Simulation summary

Formula, Symmetry, System, Theory, Result
rock-salt LaAs, "Fm-3m, no. 225", "-3% biaxial strain in the (001) plane, other dimensions held", PBEsol, average nearest-neighbor distance 2.965 Å; shortest bond length from La to its first coordination sphere 2.965 Å; longest La bond length in the first coordination shell 3.056 Å
tetragonal Ag3CuNi2Sn2, "P-4m2, no. 115", "+1.6% uniaxial strain along [100], other dimensions held", PBE, average nearest-neighbor distance 2.745 Å; shortest bond length from Sn to its first coordination sphere 2.713 Å; longest Sn bond length in the first coordination shell 3.292 Å